We ran harmonic transition-state theory on r2SCAN+rVV10//rev-vdW-DF2 on the reaction Al(Cp)* → Al* + (Cp)* on Al-terminated Al3Ti(110) (remark: the same calculation in rev-vdW-DF2 missed its lab check on barriers) and found that its log10 of the forward rate constant in s⁻¹ (200 °C) is 2.5, its log10 of the forward rate constant in s⁻¹ (300 °C) is 4.3, its log10 of the forward rate constant in s⁻¹ (400 °C) is 5.5, its log10 of the backward rate constant in s⁻¹ (300 °C, per site at unit coverages) is 9.1 and its log10 of the reaction probability per collision from the gas (300 °C) is 0.0.
We ran harmonic transition-state theory on RPBE//rev-vdW-DF2 on the reaction W(CH2)(CH3)* → W(CH3)* + CH2* on Si-terminated tetragonal WSi2(112) and found that its log10 of the forward rate constant in s⁻¹ (200 °C) is 2.2, its log10 of the forward rate constant in s⁻¹ (300 °C) is 4.2 and its log10 of the forward rate constant in s⁻¹ (400 °C) is 5.7.
We ran harmonic transition-state theory on r2SCAN+rVV10//rev-vdW-DF2 on the reaction Ru(cymene)(chd)* → Ru(cyclo[C(CH(CH3)2)CHCHC(CH2)CHCH])(chd)* + H* on Ru(0001) precovered with 5.0 H per nm² (1.59 nm² cell, chd: 1,3-cyclohexadiene, cymene: p-cymene) (remark: the same calculation in rev-vdW-DF2 missed its lab check on clean surfaces' barriers; the search may have missed a lower arrangement of the layer; may be too fast, as any rise to the separated fragments isn't counted) and found that its log10 of the forward rate constant in s⁻¹ (200 °C) is 10.4, its log10 of the forward rate constant in s⁻¹ (300 °C) is 10.9 and its log10 of the forward rate constant in s⁻¹ (400 °C) is 11.3.
When H transfer to the surface, SiH2OC(CF3)(CHC(CF3)(O))* → SiHOC(CF3)(CHC(CF3)(O))* + H*, on Cu(111) is calculated with harmonic transition-state theory on RPBE//rev-vdW-DF2, the log10 of the forward rate constant in s⁻¹ (200 °C) is 1.2, the log10 of the forward rate constant in s⁻¹ (300 °C) is 3.1, the log10 of the forward rate constant in s⁻¹ (400 °C) is 4.5 and the log10 of the backward rate constant in s⁻¹ (300 °C, per site at unit coverages) is 11.6.
We ran harmonic transition-state theory on RPBE//rev-vdW-DF2 on loss of one H atom from adsorbed CHOH to the surface, forming HCO* and H*, on Si-terminated TiSi2 (C54) (111) and found that its log10 of the forward rate constant in s⁻¹ (200 °C) is 9.0, its log10 of the forward rate constant in s⁻¹ (300 °C) is 9.7, its log10 of the forward rate constant in s⁻¹ (400 °C) is 10.2 and its log10 of the backward rate constant in s⁻¹ (300 °C, per site at unit coverages) is 3.4.
When RuI3* dissociation to RuI2* + I* over the Ru/Si-terminated CsCl-type RuSi(110) slab is calculated with harmonic transition-state theory on optB88-vdW//rev-vdW-DF2 (remark: the same calculation in rev-vdW-DF2 missed its lab check on barriers), the log10 of the forward rate constant in s⁻¹ (200 °C) is 10.9, the log10 of the forward rate constant in s⁻¹ (300 °C) is 11.2, the log10 of the forward rate constant in s⁻¹ (400 °C) is 11.4 and the log10 of the backward rate constant in s⁻¹ (300 °C, per site at unit coverages) is 10.6.
We ran harmonic transition-state theory on rev-vdW-DF2 on CH2* → CH* + H* on the Al-terminated RuAl(100) surface (remark: this method missed its lab check on barriers) and found that its log10 of the forward rate constant in s⁻¹ (200 °C) is -1.0, its log10 of the forward rate constant in s⁻¹ (300 °C) is 1.5, its log10 of the forward rate constant in s⁻¹ (400 °C) is 3.2 and its log10 of the backward rate constant in s⁻¹ (300 °C, per site at unit coverages) is 4.8.
When Cl–H bond scission in HCl* to give Cl* and H* on Si-terminated tetragonal MoSi2(112) in the presence of 9.7 preadsorbed N per nm² (in-plane cell area 1.24 nm²) is calculated with harmonic transition-state theory on r2SCAN+rVV10//rev-vdW-DF2 (remark: the same calculation in rev-vdW-DF2 missed its lab check on clean surfaces' barriers; the surface itself rearranges; an adsorbed state may be short-lived; only a state on top of the layer, and a chemisorbed one may have been missed; the layer has a lower arrangement that the search missed; the barrier may be too high, as the path starts above the reactants' lowest state; may include a further rebuilding of the surface), the log10 of the forward rate constant in s⁻¹ (200 °C) is 7.4, the log10 of the forward rate constant in s⁻¹ (300 °C) is 8.4 and the log10 of the forward rate constant in s⁻¹ (400 °C) is 9.1.
When the surface reaction Al(CH3)BrCl* → Al(CH3)Cl* + Br* on the Al-terminated γ-TiAl(110) surface is calculated with harmonic transition-state theory on optB88-vdW//rev-vdW-DF2 (remark: the same calculation in rev-vdW-DF2 missed its lab check on barriers), the log10 of the forward rate constant in s⁻¹ (200 °C) is 11.1, the log10 of the forward rate constant in s⁻¹ (300 °C) is 11.4, the log10 of the forward rate constant in s⁻¹ (400 °C) is 11.5, the log10 of the backward rate constant in s⁻¹ (300 °C, per site at unit coverages) is 12.1 and the log10 of the reaction probability per collision from the gas (300 °C) is 0.0.
When the reaction CH3N* → CH2N* + H* on Si-terminated CoSi2(111) is calculated with harmonic transition-state theory on r2SCAN+rVV10//rev-vdW-DF2 (remark: the same calculation in rev-vdW-DF2 missed its lab check on barriers), the log10 of the forward rate constant in s⁻¹ (200 °C) is 6.6, the log10 of the forward rate constant in s⁻¹ (300 °C) is 7.5, the log10 of the forward rate constant in s⁻¹ (400 °C) is 8.2 and the log10 of the backward rate constant in s⁻¹ (300 °C, per site at unit coverages) is 4.6.
When the surface reaction MoO2(NH)Br(ads) → MoO2(HBr)N(ads) on Mo/N-terminated β-Mo2N(001) is calculated with harmonic transition-state theory on optB88-vdW//rev-vdW-DF2 (remark: the same calculation in rev-vdW-DF2 missed its lab check on barriers; the program warned about an electronic state; a reactant or product has no intact minimum), the log10 of the forward rate constant in s⁻¹ (200 °C) is -10.8, the log10 of the forward rate constant in s⁻¹ (300 °C) is -6.5 and the log10 of the forward rate constant in s⁻¹ (400 °C) is -3.5.
We ran harmonic transition-state theory on rev-vdW-DF2 on MoOCl4* → MoOCl3* + Cl* on the Si-terminated Mo3Si(110) surface (remark: this method missed its lab check on barriers) and found that its log10 of the forward rate constant in s⁻¹ (200 °C) is 11.8, its log10 of the forward rate constant in s⁻¹ (300 °C) is 11.9, its log10 of the forward rate constant in s⁻¹ (400 °C) is 12.0, its log10 of the backward rate constant in s⁻¹ (300 °C, per site at unit coverages) is 7.8 and its log10 of the reaction probability per collision from the gas (300 °C) is 0.0.